DFT results

According to HSE, ZrMo3CN3 (Amm2) has a D(E) averaged from about 0.2 eV below to about 0.2 eV above EF of 0.366 states/eV per atom.
At the TM level, Cr3Si-type V3Ge (-1% uniaxial strain along [001]) shows a D(E) averaged from about 0.2 eV below to about 0.2 eV above EF of 1.475 states/eV per atom, a strain energy per atom of 1.082 meV per atom and a uniaxial tensile stress (negative in compression) of -3.013 GPa.
According to rev-vdW-DF2, NbW2Mo (Fm-3m) has a D(E) averaged from about 0.2 eV below to about 0.2 eV above EF of 0.446 states/eV per atom, a Fermi-surface average of vF of 7.842 10⁵ m/s, a Hill-averaged shear modulus GH of 119.3 GPa, an E_Hill of 312.6 GPa, an elastic constant C11 of 468.8 GPa and an elastic constant C12 of 175.9 GPa.
According to EV93, La2Au3Cu (Pmm2, No. 25) has a D(E) averaged from about 0.2 eV below to about 0.2 eV above EF of 0.721 states/eV per atom.
According to DFT-LDA, BaPt4In (F-43m, No. 216) has a D(E) averaged from about 0.2 eV below to about 0.2 eV above EF of 0.305 states/eV per atom.
According to r²SCAN+SOC, Hf3TaO (Pm-3m, No. 221) (+4.5% uniaxial strain along [110], other dimensions held) has a D(E) averaged from about 0.2 eV below to about 0.2 eV above EF of 0.463 states/eV per atom, a strain energy per atom of 31.06 meV per atom and a uniaxial tensile stress (negative in compression) of 12.09 GPa.
At the HSE level, CaAuPdGe2 (I-4m2, No. 119) shows a D(E) averaged from about 0.2 eV below to about 0.2 eV above EF of 0.347 states/eV per atom.
At the r²SCAN level, ZrCu2Sn (Fm-3m) shows a D(E) averaged from about 0.2 eV below to about 0.2 eV above EF of 0.396 states/eV per atom and a Fermi-surface average of vF of 5.173 10⁵ m/s.
At the r²SCAN level, Ca2RuGa3 (R-3m, No. 166) shows a D(E) averaged from about 0.2 eV below to about 0.2 eV above EF of 0.579 states/eV per atom, a polarization-averaged intraband plasma energy of 4.080 eV, a free-carrier plasma energy in the ab plane of 4.241 eV, a free-carrier plasma energy in the c direction of 3.738 eV, a ρ0λ averaged over transport directions of 15.14 10⁻¹⁶ Ω m² and a ρλ perpendicular to the c-axis of 14.15 10⁻¹⁶ Ω m².
At the DFT-LDA level, Ge3C (R-3m) (+0.8% biaxial strain in the (0001) plane) shows a D(E) averaged from about 0.2 eV below to about 0.2 eV above EF of 0.084 states/eV per atom, a strain energy per atom of 1.233 meV per atom and a ⟨σ∥⟩ (tension positive) of 1.619 GPa.
According to GGA-PBEsol, ZrGa2Al (P4/mmm, No. 123) has a D(E) averaged from about 0.2 eV below to about 0.2 eV above EF of 0.462 states/eV per atom, a Hill-averaged shear modulus GH of 45.64 GPa, an E_Hill of 119.8 GPa, an elastic constant C11 of 144.0 GPa, an elastic constant C12 of 85.25 GPa and an elastic constant C13 of 81.55 GPa.
At the GGA-PBEsol level, ordered Co2Ge0.5Si0.5 (P4/mmm, No. 123) (on the lattice of Pt4GeSi) shows a D(E) averaged from about 0.2 eV below to about 0.2 eV above EF of 1.853 states/eV per atom, a spin polarization near the Fermi level of -75.90 % and a largest local magnetic moment (spin contribution) of 0.919 μB.
According to r²SCAN+rVV10, Ta3CuZn2 (P4/mmm, No. 123) has a D(E) averaged from about 0.2 eV below to about 0.2 eV above EF of 0.485 states/eV per atom.
According to r²SCAN, SnP (I4mm) has a D(E) averaged from about 0.2 eV below to about 0.2 eV above EF of 0.237 states/eV per atom, a Fermi-surface average of vF of 14.04 10⁵ m/s, a Hill-averaged shear modulus GH of 42.40 GPa, an E_Hill of 105.1 GPa, an elastic constant C11 of 172.6 GPa and an elastic constant C12 of 54.55 GPa.
According to r²SCAN+SOC, Ti2CCl2 (P-3m1) has a D(E) averaged from about 0.2 eV below to about 0.2 eV above EF of 0.317 states/eV per atom.
At the r²SCAN level, Ti2V3 (Fmmm, No. 69) shows a D(E) averaged from about 0.2 eV below to about 0.2 eV above EF of 1.605 states/eV per atom.
According to WC, HfWRuC (P-6m2, No. 187) has a D(E) averaged from about 0.2 eV below to about 0.2 eV above EF of 0.483 states/eV per atom.
At the N12 level, Re2MoS5Te (P3m1, No. 156) shows a D(E) averaged from about 0.2 eV below to about 0.2 eV above EF of 0.581 states/eV per atom, a spin polarization near the Fermi level of 11.22 % and a largest local magnetic moment (spin contribution) of 0.362 μB.
According to vdW-DF-cx, YCuAl5 (P4/mmm, No. 123) has a D(E) averaged from about 0.2 eV below to about 0.2 eV above EF of 0.344 states/eV per atom.
At the r²SCAN level, HfTa2VC2 (Pm, No. 6) (on the lattice of TiTa2VC2) shows a D(E) averaged from about 0.2 eV below to about 0.2 eV above EF of 0.319 states/eV per atom, a polarization-averaged intraband plasma energy of 3.540 eV and a ρ0λ averaged over transport directions of 18.46 10⁻¹⁶ Ω m².
According to DFT-LDA, vanadium ditelluride (P-3m1, No. 164) has a D(E) averaged from about 0.2 eV below to about 0.2 eV above EF of 0.844 states/eV per atom, a Fermi-surface average of vF of 3.044 10⁵ m/s, a largest local magnetic moment (spin contribution) of 0.000 μB and a spin polarization near the Fermi level of -0.13 %.
According to r²SCAN, B11 TiAu (+2.4% uniaxial strain along [001]) has a D(E) averaged from about 0.2 eV below to about 0.2 eV above EF of 0.494 states/eV per atom, a Fermi-surface average of vF of 4.550 10⁵ m/s, a strain energy per atom of 3.321 meV per atom and a uniaxial tensile stress (negative in compression) of 2.519 GPa.
At the DFT-LDA level, Sc2PBi (P6_3/mmc, No. 194) (at 1.5 GPa) shows a D(E) averaged from about 0.2 eV below to about 0.2 eV above EF of 0.542 states/eV per atom.
According to HSE, Mg2ZrCu (P4/mmm, No. 123) has a D(E) averaged from about 0.2 eV below to about 0.2 eV above EF of 0.620 states/eV per atom and a Fermi-surface average of vF of 5.571 10⁵ m/s.
At the r²SCAN+SOC level, ordered YTe0.5Se0.5 (R3m, No. 160) (+1.5% uniaxial strain along [11-20]) shows a D(E) averaged from about 0.2 eV below to about 0.2 eV above EF of 0.174 states/eV per atom.
According to TASK, BaCd3Te4 (P4/mmm) (on the lattice of BaCa3Te4) has a D(E) averaged from about 0.2 eV below to about 0.2 eV above EF of 0.325 states/eV per atom.
According to r²SCAN+SOC, delta-NbNi3 (+1.6% biaxial strain in the (010) plane) has a D(E) averaged from about 0.2 eV below to about 0.2 eV above EF of 0.626 states/eV per atom, a strain energy per atom of 7.593 meV per atom and a ⟨σ∥⟩ (tension positive) of 6.502 GPa.
At the TM level, bismuth oxytelluride (I4/mmm, No. 139) (+1.6% biaxial strain in the (001) plane, other dimensions held) shows a D(E) averaged from about 0.2 eV below to about 0.2 eV above EF of 0.054 states/eV per atom, a strain energy per atom of 5.948 meV per atom and a ⟨σ∥⟩ (tension positive) of 3.259 GPa.
At the GGA-PBEsol level, MnCuP4 (P2/m) shows a D(E) averaged from about 0.2 eV below to about 0.2 eV above EF of 0.358 states/eV per atom.
At the r²SCAN level, ordered Mg0.5Hg0.5MoN2 (P-3m1, No. 164) shows a D(E) averaged from about 0.2 eV below to about 0.2 eV above EF of 0.362 states/eV per atom.
At the DFT-LDA level, Mg4Al (Immm, No. 71) shows a D(E) averaged from about 0.2 eV below to about 0.2 eV above EF of 0.395 states/eV per atom.
According to HSE, MgZrZn (P4/nmm, No. 129) (+1.2% biaxial strain in the (001) plane) has a D(E) averaged from about 0.2 eV below to about 0.2 eV above EF of 0.491 states/eV per atom, a strain energy per atom of 2.072 meV per atom and a ⟨σ∥⟩ (tension positive) of 1.158 GPa.